DFT results

NiPS (Pmn2<sub>1</sub>); r2SCAN; mean Bader charge (Ni): 0.45 e; mean Bader charge (P): 0.21 e; mean Bader charge (S): -0.65 e
Sr2InSe4 (P-1); r2SCAN+rVV10; volume: 28 Å³ per atom
In<sub>2</sub>GaAlSe<sub>6</sub> (C2/c); HSE06; calculated least direct gap: 1.41 eV; calculated band gap with spin-orbit coupling: 1.40 eV
La(H<sub>2</sub>PO<sub>2</sub>)<sub>3</sub> (P-1); r2SCAN; mean Bader basin volume (La): 18.1 Å³; mean Bader basin volume (H): 10.2 Å³; mean Bader basin volume (P): 4.6 Å³; mean Bader basin volume (O): 16.7 Å³